DFT results

formula	system	functional	remark	result
the reaction Mo(PhEt)* → Mo* + PhEt* on Mo(110)	PhEt: ethylbenzene	harmonic transition-state theory on rev-vdW-DF2	this method missed its lab check on barriers; an adsorbate's ring lies on the surface, and has nearly left its metal	log10 of the forward rate constant in s⁻¹ (200 °C) 8.1; log10 of the forward rate constant in s⁻¹ (300 °C) 8.9; log10 of the forward rate constant in s⁻¹ (400 °C) 9.5
reaction RhCp(CO)2* → Rh(cyclo[CCHCHCHCH])(CO)2* + H* on Rh(211) precovered with 7.9 NH per nm²	1.78 nm² cell	harmonic transition-state theory on RPBE//rev-vdW-DF2	an adsorbate's ring lies on the surface, and has nearly left its metal; the barrier may be too low, as DFT didn't follow the whole path; DFT didn't follow the whole path; the saddle is mainly another motion than the bond's breaking; may be too fast, as any rise to the separated fragments isn't counted	log10 of the forward rate constant in s⁻¹ (200 °C) 6.7; log10 of the forward rate constant in s⁻¹ (300 °C) 7.7; log10 of the forward rate constant in s⁻¹ (400 °C) 8.4
the reaction CO2* → CO* + O* on Ir(211) precovered with 9.1 CO per nm²	1.09 nm² cell	harmonic transition-state theory on optB88-vdW//rev-vdW-DF2	the same calculation in rev-vdW-DF2 missed its lab check on clean surfaces' barriers	log10 of the forward rate constant in s⁻¹ (200 °C) -1.0; log10 of the forward rate constant in s⁻¹ (300 °C) 1.1; log10 of the forward rate constant in s⁻¹ (400 °C) 2.5; log10 of the backward rate constant in s⁻¹ (300 °C, per site at unit coverages) 6.2; log10 of the reaction probability per collision from the gas (300 °C, if the layer doesn't block it) -11.2
Ru(10-11): SiHOC(CH₃)(CHC(CH₃)(O))* -> SiOC(CH₃)(CHC(CH₃)(O))* + H*	-	harmonic transition-state theory on optB88-vdW//rev-vdW-DF2	the same calculation in rev-vdW-DF2 missed its lab check on barriers; the saddle is mainly another motion than the bond's breaking	log10 of the forward rate constant in s⁻¹ (200 °C) 12.1; log10 of the forward rate constant in s⁻¹ (300 °C) 12.3; log10 of the forward rate constant in s⁻¹ (400 °C) 12.4; log10 of the backward rate constant in s⁻¹ (300 °C, per site at unit coverages) 7.3